DFT results

Formula & Symmetry & Case & Method & Remark & Result \\
\hline
FeNiO$_{2}$ & C2/m, #12 & - & PBE & doubtful & density of states within about 0.4 eV of the Fermi level 0.706 states/eV per atom \\
holmium nickelate (HoNiO$_{3}$) & Pnma, #62 & - & PBE+U & - & formation energy -2.53 eV per atom \\
TaTi$_{5}$C$_{4}$Si$_{2}$ & P$\bar{3}$m1, #164 & - & PBE & - & density of states within about 0.4 eV of the Fermi level 0.301 states/eV per atom \\
Hg2ZnTe3 & C2 & -1% biaxial strain in the (001) plane & PBE & - & hole mass (harmonic mean over directions) 0.505 m_e; energy relative to the unstrained cell 0.804 meV/atom; mean in-plane stress, positive in tension -0.383 GPa \\
RuFe$_{2}$Pt & P4/mmm, #123 & - & PBEsol & not the ground state & net magnetic moment 1.81 μB per atom \\
Pb$_{3}$ZrTi$_{2}$O$_{9}$ & Pmm2, #25 & -1% biaxial strain in the (100) plane & PBEsol & doubtful & mean electron effective mass 1.03 electron masses \\
ZrMoC$_{2}$ & P4/mmm, #123 & +0.75% biaxial strain in the (001) plane & r2SCAN & - & volume 11.7 Å³ per atom \\
InSbS$_{3}$ & C2/m, #12 & - & PBE+D3(BJ) & - & volume 22.7 Å³ per atom \\